DFT results

reaction Ni(CO)4* → Ni(CO)3* + CO* on Al/Ni-terminated NiAl(110) precovered with 4.3 CO per nm², 0.94 nm² surface supercell by optB88-vdW//rev-vdW-DF2 (remark: the same calculation in rev-vdW-DF2 missed its lab check on clean surfaces' barriers; an adsorbed state may be short-lived; it may split as it lands) => transition-state energy relative to the adsorbed reactant 0.13 eV
monoclinic zirconium dioxide, fluorine incorporated on the oxygen sublattice neighboring an oxygen vacancy, ground-state structure at each charge state q by HSE06 (remark: the supercell may bias an open shell's anisotropy; not checked against measurements) => (0/-1) charge transition level above the VBM at -1.5% hydrostatic volume change 5.122 eV, (0/-1) charge transition level above the VBM at +1.5% hydrostatic volume change 5.083 eV, Fermi level above E_V at which the stable charge state changes between 0 and -1, with -2% biaxial strain in the (001) plane 5.304 eV, Fermi level above E_V at which the stable charge state changes between 0 and -1, with +2% biaxial strain in the (001) plane 4.963 eV, (0/-1) charge transition level above the VBM at -1% strain under uniaxial stress along [100] 5.136 eV, (0/-1) charge transition level above the VBM at +1% strain under uniaxial stress along [100] 5.050 eV
Si32P4O74 supercell representing PSG with Si/P = 8, reaction Si-O + HF → Si-F + H-O of one molecule with one Si-O bond, one representative site, d(Si–O) = 1.62 Å, ∠Si–O–Si = 148°, attacked Si bound to 4 O, leaving O to 2 Si by r²SCAN on r²SCAN+rVV10 geometries (remark: barely checked against measurements; the glass is a bond-switching model; probably about 0.2 eV too low, to judge by coupled cluster on molecules) => E(TS) − E(free molecule) − E(empty glass) 1.21 eV, activation energy relative to the molecule's lowest-energy state next to the bond 1.41 eV
the gas-phase silylation SiH2I2 + Si2H6 → SiH3SiH2I + SiH3I by CCSD(T)//ωB97X-D3(BJ) (remark: not checked against measurements; its basis overbinds saddles with such heavy atoms, so the barrier is probably too low) => enthalpy of the singlet transition state relative to the separated reactants at 298 K 228.6 kJ mol⁻¹
the aqueous cleavage of the Si-N bond of Si(NHSiH3)2F-NHSiH3 (a cluster model of silicon nitride) by acid hydrolysis with H3O⁺, 3 further explicit waters, etchant at 1 mol/L, associative path by r²SCAN-D4/SMD//B3LYP-D4 (remark: this method missed its lab check) => Gibbs energy change ΔG for forming the prereaction complex from the separated reactants at 25 °C 31.0 kJ mol⁻¹, Gibbs free energy change at 25 °C from the separated reactants to transition state 1 (Si-O bond-forming step) 48.4 kJ mol⁻¹, ΔG(INT1, adduct) at 25 °C relative to separated reactants 24.4 kJ mol⁻¹, G(TS2) − G(separated reactants) for H transfer at 25 °C 31.6 kJ mol⁻¹, Gibbs free energy of the second intermediate (adduct) relative to the separated reactants at 25 °C 20.0 kJ mol⁻¹, ΔG‡ for H transfer via TS3 measured from the separated reactants at 25 °C 26.5 kJ mol⁻¹
amorphous In-Zn oxide (In:Zn = 1:5), O atom (bonded to 1 In and 3 Zn; 2.93 Å from the defect) at interstitial H (charge -1; as a hydroxyl; nearest metals Zn at 2.3 Å, Zn at 2.4 Å, Zn at 2.4 Å, Zn at 2.5 Å and In at 2.8 Å) by LAK on r²SCAN geometries (remark: such values missed their lab check; a learned potential made the glass; it may ionize in a larger cell; metals trap two of the electrons, and in HSE06 such forms are almost never as stable as charge +1) => ¹⁷O quadrupole coupling C_Q (eQV_zz/h) -1.31 MHz
bare Mo(110) versus amorphous SiO2 with 4.1 OH per nm², initial uptake of MoCl5 after the inhibitor bis(dimethylamino)dimethylsilane (100 Pa; a layer with a one-molecule gap in each cell wherever it stays), precursor at 10 Pa by transition-state theory on r²SCAN+rVV10 (no better than guessing on published processes) (remark: this method missed its lab check on sticking probabilities; first steps on ideal surfaces, not a film's selectivity; one patch of a glass that a learned potential made; the slab has a lower form; this approach missed its lab check on selectivity; uptake on Mo(110) is rough) => log10(R_Mo(110)/R_SiO2) for uptake at 250 °C 4.9
neutral Si atom interacting with a second neutral Si atom in vacuum, lowest electronic state found, classical scattering by the repulsive part of the potential, Si striking Si at rest, by laboratory energy by scalar-relativistic r²SCAN (remark: not checked against measurements) => cross-section for nuclear stopping at an energy of 200 eV 273 eV Å², cross-section for nuclear stopping at an energy of 600 eV 437 eV Å², cross-section for nuclear stopping at an energy of 2000 eV 677 eV Å², cross-section for nuclear stopping at an energy of 6000 eV 803 eV Å²
the gas-phase ion-pair formation e⁻ + AsO2Cl → AsOCl⁺ + O⁻ + e⁻ by r²SCAN-D4//ωB97X-D3(BJ) (remark: not checked against measurements) => thermochemical threshold at 0 K 12.07 eV
gaseous Zr(NMe2), name: (dimethylamido)zirconium by binary-encounter-Bethe (BEB) theory on Hartree-Fock orbitals with an ωB97M-V threshold (remark: not checked against measurements; Hartree-Fock's electronic state may differ from DFT's; a ground state's spin is unsure) => total electron-impact ionization cross section at 50 eV 13.7 Å², total electron-impact ionization cross section at 70 eV 13.8 Å², total electron-impact ionization cross section at 100 eV 13.0 Å², total electron-impact ionization cross section at 200 eV 9.99 Å², total electron-impact ionization cross section at 500 eV 5.75 Å², total electron-impact ionization cross section at 1000 eV 3.46 Å²
monoclinic ZrO2(010) slab contacted on both sides by TiN(001), with a surplus of 5.5 O atoms nm⁻², O atom (bonded to 4 Zr at 2.20 to 2.23 Å; 4.4 Å into the monoclinic ZrO2(010) from the electrode's outer plane) in a stack by LAK ΔSCF on r²SCAN geometries (remark: atoms' shifts narrowly missed their lab check; one small model of the interface; the shift's zero is unsure by a few tenths of an eV) => O 1s core-level shift with respect to the mean binding energy 3–5.5 Å from the metal in m-ZrO2(010) 0.04 eV
C2H2 adsorbed on bare TiSi2(001), Strukturbericht type C54, undissociated, 0.64 molecules/nm² by r²SCAN+rVV10 (remark: the thin slab distorts; the surface is metastable, as it has a lower form) => adsorbate-induced work-function shift, Δφ -0.01 eV
AgCuO2 (C2/m), crystal structure from r²SCAN, cell edges b, c, a in order of increasing length by r²SCAN + spin-orbit coupling (remark: its Fermi surface is small, so slight doping could change this greatly; it has a gap, or nearly one, in some functional, so may be no metal; the lattice has imaginary phonons at 295 K in one or more functionals) => ρ·λ (constant-MFP model, with ρ taken as 3/Tr σ) 174 ×10⁻¹⁶ Ω m²
dissociation of adsorbed CH2CHCC into adsorbed CHCHCC and H on the Al/Ir-terminated IrAl(110) surface by rev-vdW-DF2 (remark: this method missed its lab check) => transition-state energy relative to the adsorbed reactant 0.44 eV
amorphous Ga2O3, Ga atom (neighbours O at 1.83, 1.86, 1.86 and 1.87 Å; nearest metal Ga at 3.05 Å; 4.07 Å from the defect) at an O vacancy (charge +1; the missing O was bonded to 3 Ga; nearest metals Ga at 1.7 Å, Ga at 1.9 Å, Ga at 2.4 Å, Ga at 3.3 Å and Ga at 3.6 Å) by HSE06 on r²SCAN geometries (remark: a learned potential made the glass; this form is never the stable one in HSE06) => s-like net spin within the atom's PAW radius 0.004 electrons, p-electron spin moment of the atom within its PAW sphere 0.004 electrons, atomic d spin population ρ_d within the PAW radius 0.001 electrons
ZrO2:Zn (Pca2₁, 3.12% cation-site substitution, 1.56% of O sites vacant for charge balance), (111) film, -2% epitaxial strain, one Zr31ZnO63 SQS supercell by LDA (remark: not checked against measurements) => a lattice parameter 5.167 Å, unit-cell parameter b 4.984 Å, cell parameter c 5.009 Å
the gas-phase reaction GaEt3 + HF → GaEt2F + C2H6 by PBE0-D3(BJ) => absolute value of the TS imaginary frequency 828 cm⁻¹, interatomic distance between fluorine and hydrogen in the transition state, for the bond that breaks 1.111 Å, interatomic distance between gallium and carbon in the transition state, for the bond that breaks 2.160 Å, forming C-H bond length in the transition state 1.477 Å, forming Ga-F bond length in the transition state 2.121 Å
gas-phase EI fragmentation pathway ReH3 + e⁻ → ReH2 + H⁺ + 2e⁻ by CCSD(T)//ωB97X-D3(BJ) (remark: not checked against measurements; a ground state's spin is unsure) => thermochemical threshold at 0 K 16.17 eV
gas-phase reaction Ru(EtCp)(dmpd) + Si(OH)4 → Ru(OSi(OH)3)(EtCp) + Hdmpd, second reactant: a molecular model of a silanol, in a model with no Si-H; surface modeled: silica; Hdmpd: 2,4-dimethyl-1,3-pentadiene, dmpd: 2,4-dimethylpentadienyl by ωB97X-D3(BJ) (remark: the new group bends back onto the metal, which a surface may not allow) => 298 K reaction entropy at 1 bar 47.2 J/(mol K), vibrational zero-point term in Δ_rH -3.1 kJ mol⁻¹
ZrO2:Sr (Pca2₁, 3.12% cation-site substitution, 1.56% of O sites vacant for charge balance), (111) film, +3% epitaxial strain, one Zr31SrO63 SQS supercell by PBEsol (remark: not checked against measurements) => a lattice parameter 5.325 Å, unit-cell parameter b 5.121 Å, cell parameter c 5.138 Å
clean (-111)-oriented monoclinic HfO2 surface, C atom (in C4H10N; bonded to 3 H and C; one of 3 alike) of reacted SiH2(NHtBu)2 (split into C4H12NSi (on Hf and O) and C4H10N (on Hf)), θ = 0.76 nm⁻² by r²SCAN on r²SCAN+rVV10 geometries (remark: other products may be lower) => Bader effective charge of carbon in the ground state 0.00 e, Bader charge on C in the core-hole state, including the charge of the hole -1.10 e, adsorbate Bader electron gain in the core-hole state (overstates charge transfer) 0.17, range of initial-state C 1s core-level shifts among like atoms (max − min) 0.08 eV
carbon (Fd-3m), indium at a substitutional site by HSE06 (remark: not checked against measurements) => highest stable defect charge state 1 e, lower end of the stable charge-state range -1 e
α-stannous oxide, molybdenum at an interstitial site by r²SCAN+rVV10 => r_min(Mo–O), charge state q = 0 2.05 Å
amorphous In-Ga-Zn oxide (In:Ga:Zn = 5:1:6), O atom (neighbours Zn at 1.93 Å (which has 4 O), Zn at 1.94 Å (4 O), In at 2.17 Å (5 O), In at 2.44 Å (6 O); 2.37 Å from the defect) at interstitial H (charge 0; as H on metal; nearest metals Zn at 1.8 Å, Zn at 1.8 Å, In at 2.1 Å, Zn at 2.9 Å and In at 3.5 Å) by HSE06 on r²SCAN geometries (remark: a learned potential made the glass; the structure isn't a minimum in HSE06; this form is never the stable one in HSE06) => s-like net spin within the atom's PAW radius 0.004 electrons, p-electron spin moment of the atom within its PAW sphere 0.127 electrons
(La, Ta) co-doped monoclinic Hf0.5Zr0.5O2 (P21/c) with 12.5% La and 12.5% Ta on the cation sites, zero stress, one Hf12Zr12La4Ta4O64 special quasirandom structure (SQS) by PBEsol (remark: not checked against measurements) => shortest pseudocubic lattice parameter 5.163 Å, intermediate pseudocubic lattice constant 5.263 Å, longest pseudocubic axis 5.311 Å
gas-phase dissociation SnMe4⁺ → SnMe3 + CH3⁺ by ωB97M-V//ωB97X-D3(BJ) (remark: not checked against measurements) => dissociation energy at 0 K 4.11 eV
amorphous SiO2 surface with an OH density of 4.1 nm⁻², reaction [C4H10O2Si]H* + MoCl5 → [C4H10O2Si]MoCl4* + HCl at a full inhibitor layer of butyltrihydroxysilane (bound by Si(nBu)(OH)3 + H* → SiC4H11O2* + H2O; 2.8 per nm²), 1.45 nm² slab cell, gas phase at 10 Pa by transition-state theory on HSE06-D3(BJ)//r²SCAN+rVV10 (remark: not checked against measurements; an unconfirmed saddle; one patch of a glass that a learned potential made; the separated products may be too high; the slab has a lower form; with estimated vibrations) => log10(r_net / s⁻¹) per site at 250 °C, competing reactions neglected 0.5, log10(r_net / s⁻¹) per site at 400 °C, competing reactions neglected 0.3, log10(r_net / s⁻¹) per site at 550 °C, competing reactions neglected 0.2
aqueous conversion of [Co(CH3S)(H2O)5]⁺ (octahedral, quartet, ligand bound by 1 thiol S) to [Co(CH3S)(H2O)4]⁺ (trigonal bipyramidal, quartet, ligand bound by 1 thiol S), balanced by liquid water; ligand, in any protonation state: methanethiolate by PBE0-D3(BJ)/SMD//B3LYP-D4 with no outer waters (remark: not checked against measurements) => standard Gibbs energy change at 25 °C 0.2 kJ mol⁻¹
gaseous CH3CH(CH3)NCH2, 10 Pa mixed with 100 Pa of N2 by unimolecular rate theory on r²SCAN-D4//PBE0-D3(BJ) (remark: the same calculation in ωB97M-V missed its lab check on main-group rates; faster routes may be missing) => upper-limit log10 k_tot (k_tot in s⁻¹), single-step unimolecular dissociation, all channels, 100 °C -17.7, upper-limit log10 k_tot (k_tot in s⁻¹), single-step unimolecular dissociation, all channels, 200 °C -9.7, upper-limit log10 k_tot (k_tot in s⁻¹), single-step unimolecular dissociation, all channels, 300 °C -4.6, upper-limit log10 k_tot (k_tot in s⁻¹), single-step unimolecular dissociation, all channels, 400 °C -1.2, temperature at which the maximum estimate of the total one-step unimolecular dissociation rate reaches 0.01 s⁻¹ 370 °C
scandium dodecaboride (Fm-3m) by optB88-vdW//rev-vdW-DF2 (remark: not checked against measurements) => E_f -0.24 eV atom⁻¹
diamond-cubic Ge (Fd-3m), interstitial Li, charge +1, no free-carrier scattering, 1e20 defects/cm³ by HSE06 (partly with r²SCAN force constants) + T-matrix and Boltzmann transport (remark: the same calculation in r2SCAN missed its lab check on dopants that give free carriers) => average rate of phonon scattering by defects at 0.5 THz 0.0010 ns⁻¹, average rate of phonon scattering by defects at 1 THz 0.023 ns⁻¹, average rate of phonon scattering by defects at 1.5 THz 0.18 ns⁻¹, average rate of phonon scattering by defects at 2 THz 3.2 ns⁻¹, average rate of phonon scattering by defects at 3 THz 19 ns⁻¹, average rate of phonon scattering by defects at 4 THz 23 ns⁻¹
a-InGaZnO (In:Ga:Zn = 10:1:1), O atom (neighbours Ga at 1.92 Å (which has 5 O), In at 2.15 Å (4 O), In at 2.16 Å (6 O), In at 2.31 Å (6 O); 2.29 Å from the defect) at an O vacancy holding one H (charge +1; as H on metal; the missing O was bonded to 3 In; nearest metals In at 1.9 Å, In at 2.2 Å, In at 2.8 Å, In at 3.3 Å and In at 3.6 Å) by r2SCAN (remark: not checked against measurements; a learned potential made the glass; without the cell's charged background, about 0.2 eV higher per unit of positive charge; with the core hole its sign may differ) => initial-state O 1s core-level binding energy shift relative to the O average in the defect-free film 0.32 eV, change in the atom's initial-state O 1s binding energy on introducing the defect 0.48 eV